## stannite Ag2CdGeSe4, positive charge carriers (holes)
r2SCAN + spin-orbit coupling results
remark: The undoped crystal's own electrons and holes change the coefficient by 10 μV/K or more up to 10¹⁹ per cm³ at 600 K and up to 10²⁰ at 900 K, and the second set's often at heavier doping and lower temperature too. Those values, of which some even have their sign reversed, hang on the gap, and on giving electrons and holes the same relaxation time. r2SCAN usually makes a gap too narrow. HSE06 gives these bands a gap of 0.81 eV
Seebeck coefficient α for a doping density of 1e+18/cm³ at 600 K: -85 uV/K
Seebeck coefficient α for a doping density of 1e+19/cm³ at 600 K: 394 uV/K
Seebeck coefficient α for a doping density of 1e+20/cm³ at 600 K: 273 uV/K
Seebeck coefficient α for a doping density of 1e+21/cm³ at 600 K: 128 uV/K

## BaBiFSe2 (space group P4/nmm, No. 129), positive charge carriers (holes)
r2SCAN + spin-orbit coupling results
remark: The undoped crystal's own electrons and holes change the coefficient by 10 μV/K or more up to 10¹⁹ per cm³ at 600 K and up to 10²⁰ at 900 K, and the second set's often at heavier doping and lower temperature too. Those values, of which some even have their sign reversed, hang on the gap, and on giving electrons and holes the same relaxation time. r2SCAN usually makes a gap too narrow. HSE06 gives these bands a gap of 0.54 eV
Seebeck coefficient α for a doping density of 1e+18/cm³ at 600 K: -261 uV/K
Seebeck coefficient α for a doping density of 1e+19/cm³ at 600 K: 171 uV/K
Seebeck coefficient α for a doping density of 1e+20/cm³ at 600 K: 266 uV/K
Seebeck coefficient α for a doping density of 1e+21/cm³ at 600 K: 120 uV/K

## HoOCl (holmium oxide chloride) (space group P4/nmm, No. 129), n-type carriers
r2SCAN + spin-orbit coupling results
Seebeck coefficient α for a doping density of 1e+18/cm³ at 600 K: -617 uV/K
Seebeck coefficient α for a doping density of 1e+19/cm³ at 600 K: -420 uV/K
Seebeck coefficient α for a doping density of 1e+20/cm³ at 600 K: -233 uV/K
Seebeck coefficient α for a doping density of 1e+21/cm³ at 600 K: -124 uV/K

## Sr2P4O12·6H2O (space group P-1, No. 2), n-type carriers
HSE06 + spin-orbit coupling results
Seebeck coefficient α for a doping density of 1e+18/cm³ at 600 K: -496 uV/K
Seebeck coefficient α for a doping density of 1e+19/cm³ at 600 K: -301 uV/K
Seebeck coefficient α for a doping density of 1e+20/cm³ at 600 K: -126 uV/K

## CaS4Y2 (space group Pnma, No. 62), positive charge carriers (holes)
r2SCAN + spin-orbit coupling results
Seebeck coefficient α for a doping density of 1e+18/cm³ at 600 K: 599 uV/K
Seebeck coefficient α for a doping density of 1e+19/cm³ at 600 K: 401 uV/K
Seebeck coefficient α for a doping density of 1e+20/cm³ at 600 K: 210 uV/K
Seebeck coefficient α for a doping density of 1e+21/cm³ at 600 K: 60 uV/K

## CaGe2O5 (space group Pbam), electrons
HSE06 + spin-orbit coupling results
Seebeck coefficient α for a doping density of 1e+18/cm³ at 600 K: -440 uV/K
Seebeck coefficient α for a doping density of 1e+19/cm³ at 600 K: -247 uV/K
Seebeck coefficient α for a doping density of 1e+20/cm³ at 600 K: -89 uV/K

## AgMg2InSe4 (space group Cm), electrons
r2SCAN + spin-orbit coupling results
remark: The undoped crystal's own electrons and holes change the coefficient by 10 μV/K or more up to 10¹⁸ per cm³ at 900 K, and the second set's often at heavier doping and lower temperature too. Those values hang on the gap, and on giving electrons and holes the same relaxation time. r2SCAN usually makes a gap too narrow. HSE06 gives these bands a gap of 1.15 eV
Seebeck coefficient α for a doping density of 1e+18/cm³ at 600 K: -349 uV/K
Seebeck coefficient α for a doping density of 1e+19/cm³ at 600 K: -171 uV/K
Seebeck coefficient α for a doping density of 1e+20/cm³ at 600 K: -58 uV/K

## Mg6GeO8 (space group Fm-3m), holes
HSE06 + spin-orbit coupling results
Seebeck coefficient α for a doping density of 1e+18/cm³ at 600 K: 858 uV/K
Seebeck coefficient α for a doping density of 1e+19/cm³ at 600 K: 660 uV/K
Seebeck coefficient α for a doping density of 1e+20/cm³ at 600 K: 462 uV/K
Seebeck coefficient α for a doping density of 1e+21/cm³ at 600 K: 265 uV/K

## O9Te4 (space group R-3, No. 148), n-type carriers
r2SCAN + spin-orbit coupling results
Seebeck coefficient α for a doping density of 1e+18/cm³ at 600 K: -607 uV/K
Seebeck coefficient α for a doping density of 1e+19/cm³ at 600 K: -409 uV/K
Seebeck coefficient α for a doping density of 1e+20/cm³ at 600 K: -218 uV/K
Seebeck coefficient α for a doping density of 1e+21/cm³ at 600 K: -63 uV/K

## Ge3LaTi (space group P63/mmc, No. 194), positive charge carriers (holes)
HSE06 + spin-orbit coupling results
Seebeck coefficient α for a doping density of 1e+18/cm³ at 600 K: -14 uV/K
Seebeck coefficient α for a doping density of 1e+19/cm³ at 600 K: -13 uV/K
Seebeck coefficient α for a doping density of 1e+20/cm³ at 600 K: -13 uV/K
Seebeck coefficient α for a doping density of 1e+21/cm³ at 600 K: -4 uV/K

## AlN (space group F-43m), electrons
HSE06 + spin-orbit coupling results
Seebeck coefficient α for a doping density of 1e+18/cm³ at 600 K: -550 uV/K
Seebeck coefficient α for a doping density of 1e+19/cm³ at 600 K: -353 uV/K
Seebeck coefficient α for a doping density of 1e+20/cm³ at 600 K: -168 uV/K
Seebeck coefficient α for a doping density of 1e+21/cm³ at 600 K: -48 uV/K

## FIrS (space group P3m1, No. 156), n-type carriers
HSE06 + spin-orbit coupling results
Seebeck coefficient α for a doping density of 1e+18/cm³ at 600 K: -741 uV/K
Seebeck coefficient α for a doping density of 1e+19/cm³ at 600 K: -543 uV/K
Seebeck coefficient α for a doping density of 1e+20/cm³ at 600 K: -347 uV/K
Seebeck coefficient α for a doping density of 1e+21/cm³ at 600 K: -166 uV/K